First-principles data

CaPrMgFeO6 (P21), (112) surface | r²SCAN (remark: may be polar) | surface energy 1.37 J/m2
ordered NiHg₀.₅Cd₀.₅ (Fdd2), (111) surface | r²SCAN | surface energy 0.89 J/m2
Cs₂RbBiTe₃ (Pnma), (130) surface | r2SCAN+rVV10 | surface energy 0.26 J/m2
La₂NdGa₃Al₂O₁₂ (I4₁/acd), (101) surface | r²SCAN (remark: may be polar) | surface energy 1.69 J/m2
Gd₂Fe₃Ni₇ (Cmmm), (101) surface | r²SCAN | surface energy 1.95 J/m2
Ba₃Y₄O₉ (R3), (022̄7) surface | GGA-PBEsol | surface energy 0.96 J/m2
Y3MnNi8 (R3m), (10-14) surface | r²SCAN | surface energy 1.74 J/m2
GaO (I4/mmm), (100) surface | r²SCAN | surface energy 0.78 J/m2
Fe₇Ga₅Al₁₉ (R3), (112̄0) surface, non-spin-polarized | r²SCAN (remark: may be polar) | surface energy 1.66 J/m2
CdGa₂SnP₄ (I4̄), (110) surface | r2SCAN+rVV10 (remark: may be polar) | surface energy 0.97 J/m2
Fe₅CoB₂ (I4̄m2), (112) surface | r²SCAN | surface energy 2.55 J/m2
Pb2SnTa4O13 (Cm), (010) surface | GGA-PBEsol (remark: perhaps lowered by a distortion) | surface energy 0.99 J/m2
CaRhIr (P4122), (210) surface | r²SCAN | surface energy 1.77 J/m2
Ba3MgTe2S3 (P21), (20-1) surface | r2SCAN+rVV10 (remark: perhaps lowered by a distortion) | surface energy 0.43 J/m2
Mg₄P₆N₁₂Te (P6₃mc), (101̄0) surface | r²SCAN | surface energy 1.20 J/m2
IrAlSi (Cmce), (110) surface | r²SCAN | surface energy 1.57 J/m2